First-principles data

AsNaTe<sub>2</sub> (space group Cc) by r2SCAN+rVV10 -> net magnetization 0.00 μB/atom